* Ag5(PO4)Te in P4/nmm, tetragonal: HSE06 hybrid DFT formation enthalpy -0.94 eV atom⁻¹
* rubidium silver scandium fluoride Rb2AgScF6 in R-3, rhombohedral, start: r²SCAN: GW (G0W0@r²SCAN) computed VBM–CBM gap 6.87 eV